Simulation summary

| Compound | Symmetry | Case | Theory | Remark | Result |
|---|---|---|---|---|---|
| zinc-blende BP | F-43m | As_i, N_defect = 1e20 cm^-3, charge state +1, free-carrier scattering omitted | r2SCAN + T-matrix and Boltzmann transport | this method missed its lab check on dopants that give free carriers | mean phonon-defect scattering rate from the force-constant change alone (1.5 THz) 0.42 ns⁻¹; mean phonon-defect scattering rate from the force-constant change alone (2 THz) 1.6 ns⁻¹; mean phonon-defect scattering rate from the force-constant change alone (3 THz) 19 ns⁻¹; mean phonon-defect scattering rate from the force-constant change alone (4 THz) 260 ns⁻¹; mean phonon-defect scattering rate from the force-constant change alone (6 THz) 160 ns⁻¹; mean phonon-defect scattering rate from the force-constant change alone (8 THz) 130 ns⁻¹ |
| beta-Ga2O3 | - | Sr_Ga, octahedrally coordinated Ga site, q = -1, defect density 1e20 cm⁻³, without phonon-carrier scattering | r2SCAN + T-matrix and Boltzmann transport | this method missed its lab check on dopants that give free carriers; the defect's scattering is probably a little low; the longest shear waves are probably too slow | mean phonon-defect scattering rate from the force-constant change alone (1 THz) 0.69 ns⁻¹ |
| GaN | - | Pb_Ga, N_defect = 1e20 cm^-3, charge state -1, free-carrier scattering omitted | PBEsol (partly with r2SCAN force constants) + T-matrix and Boltzmann transport | the same calculation in r2SCAN missed its lab check on dopants that give free carriers; the defect's scattering is probably a little low | mean phonon-defect scattering rate from the force-constant change alone (1 THz) 0.23 ns⁻¹; mean phonon-defect scattering rate from the force-constant change alone (1.5 THz) 1.5 ns⁻¹; mean phonon-defect scattering rate from the force-constant change alone (2 THz) 9.0 ns⁻¹; mean phonon-defect scattering rate from the force-constant change alone (3 THz) 150 ns⁻¹; mean phonon-defect scattering rate from the force-constant change alone (4 THz) 65 ns⁻¹; mean phonon-defect scattering rate from the force-constant change alone (6 THz) 52 ns⁻¹ |
| 3C-SiC | F-43m | F_C, 1 × 10²⁰ cm⁻³ defects in the +2 charge state, 1 unpaired electron each, excluding scattering by free carriers | HSE06 (partly with r2SCAN force constants) + T-matrix and Boltzmann transport | the same calculation in r2SCAN missed its lab check on dopants that give free carriers; the defect's scattering is probably a little low; leaves out scattering by the defect's spin or reorientation; from a small supercell, whose images affect the defect strongly; rough, as an atom is too loosely held to be harmonic | mean phonon-defect scattering rate from the force-constant change alone (2 THz) 3.4 ns⁻¹; mean phonon-defect scattering rate from the force-constant change alone (3 THz) 130 ns⁻¹; mean phonon-defect scattering rate from the force-constant change alone (4 THz) 190 ns⁻¹; mean phonon-defect scattering rate from the force-constant change alone (6 THz) 58 ns⁻¹; mean phonon-defect scattering rate from the force-constant change alone (8 THz) 160 ns⁻¹; mean phonon-defect scattering rate from the force-constant change alone (12 THz) 82 ns⁻¹ |
| monoclinic HfO2 | P2_1/c | As_i, N_defect = 1e20 cm^-3, charge state +3, free-carrier scattering omitted | r2SCAN + T-matrix and Boltzmann transport | this method missed its lab check on dopants that give free carriers; the defect's scattering is probably a little low; the host's anharmonic force constants fit less well than usual | mean phonon-defect scattering rate from the force-constant change alone (1.5 THz) 7.2 ns⁻¹; mean phonon-defect scattering rate from the force-constant change alone (2 THz) 28 ns⁻¹; mean phonon-defect scattering rate from the force-constant change alone (3 THz) 120 ns⁻¹; mean phonon-defect scattering rate from the force-constant change alone (4 THz) 150 ns⁻¹; mean phonon-defect scattering rate from the force-constant change alone (6 THz) 170 ns⁻¹; mean phonon-defect scattering rate from the force-constant change alone (8 THz) 200 ns⁻¹ |
| wurtzite AlN | P63mc | interstitial Pt, neutral, 1e20 defects/cm³ | PBEsol (partly with r2SCAN force constants) + T-matrix and Boltzmann transport | the same calculation in r2SCAN missed its lab check | mean phonon-defect scattering rate from the force-constant change alone (2 THz) 0.93 ns⁻¹; mean phonon-defect scattering rate from the force-constant change alone (3 THz) 6.1 ns⁻¹; mean phonon-defect scattering rate from the force-constant change alone (4 THz) 29 ns⁻¹; mean phonon-defect scattering rate from the force-constant change alone (6 THz) 180 ns⁻¹; mean phonon-defect scattering rate from the force-constant change alone (8 THz) 180 ns⁻¹; mean phonon-defect scattering rate from the force-constant change alone (12 THz) 200 ns⁻¹ |
| beta-Si3N4 | - | As_N, N(6h) site, charge -2, As displaced off the lattice site, without free-carrier scattering, 1e20 cm⁻³ defects | PBEsol (partly with r2SCAN force constants) + T-matrix and Boltzmann transport | the same calculation in r2SCAN missed its lab check on dopants that give free carriers; the defect's scattering is probably a little low; this method makes the pure crystal's conductivity far too high | mean phonon-defect scattering rate from the force-constant change alone (2 THz) 1.3 ns⁻¹; mean phonon-defect scattering rate from the force-constant change alone (3 THz) 10 ns⁻¹; mean phonon-defect scattering rate from the force-constant change alone (4 THz) 28 ns⁻¹; mean phonon-defect scattering rate from the force-constant change alone (6 THz) 200 ns⁻¹; mean phonon-defect scattering rate from the force-constant change alone (8 THz) 230 ns⁻¹; mean phonon-defect scattering rate from the force-constant change alone (12 THz) 200 ns⁻¹ |
| bixbyite In2O3 | Ia-3 | Sc on In's site, C2-symmetric In site, charge +2, no free-carrier scattering, 1e20 defects/cm³ | r2SCAN + T-matrix and Boltzmann transport | this method missed its lab check on dopants that give free carriers; the defect's scattering is probably a little low | mean phonon-defect scattering rate from the force-constant change alone (0.5 THz) 0.042 ns⁻¹; mean phonon-defect scattering rate from the force-constant change alone (1 THz) 0.63 ns⁻¹; mean phonon-defect scattering rate from the force-constant change alone (1.5 THz) 3.1 ns⁻¹; mean phonon-defect scattering rate from the force-constant change alone (2 THz) 12 ns⁻¹; mean phonon-defect scattering rate from the force-constant change alone (3 THz) 69 ns⁻¹; mean phonon-defect scattering rate from the force-constant change alone (4 THz) 72 ns⁻¹ |